r2SCAN+D3(BJ)-ATM+SOC gives orthorhombic ordered Ta$_{1.5}$Nb$_{2.5}$Au (Amm2, #38) a calculated band gap of 0.00 eV.
r²SCAN gives trigonal SrGeSO$_6$ (P312, #149) a lowest optical phonon at the zone centre (negative if imaginary) of 132.0 cm⁻¹, a mean electronic relative permittivity of 3.179, a long-wavelength refractive index (mean over directions) of 1.783 and a birefringence (extraordinary less ordinary index) of -0.118.
HSE predicts that wurtzite beryllium telluride (at 4 GPa) has a volume of 21.0 Å³/atom.
MACE-MPA-0 (machine-learned potential) predicts that trigonal HfNb$_5$C$_3$N$_3$ (P3m1, #156) (remark: without LO-TO splitting) has a highest zone-center phonon frequency of 667 cm-1.
WC predicts that tetragonal AlPdAu$_6$ (I4/mmm, #139) (remark: doubtful: it includes the strain energy of another functional's geometry) has a formation energy of -0.22 eV/atom.
r²SCAN predicts that cubic ordered Zr$_{0.5}$Ti$_{0.5}$Zn$_2$ (F$\bar{4}$3m, #216) (ε$_{biax}$ = +0.75% in the (001) plane) has a lowest optical phonon at the zone centre (negative if imaginary) of 108.4 cm⁻¹.
GGA-PBEsol predicts that trigonal Cd$_3$ZnSe$_2$Te$_2$ (P3m1, #156) (remark: doubtful: the gap is so narrow that the bands may be inverted) has a mean electron effective mass of 0.05 m_e.
PBEsol on HSE06 bands + SOC gives γ-triphosphorus pentanitride (remark: doubtful) an electron mobility at 300 K (mean over directions) of 45.29 cm²/(V s), an electron mobility at 300 K (along the stress) of 57.95 cm²/(V s), an electron mobility at 300 K (across the stress, on average) of 38.97 cm²/(V s), a hole mobility at 300 K (mean over directions) of 33.74 cm²/(V s) and a hole mobility at 300 K (across the stress, on average) of 43.72 cm²/(V s).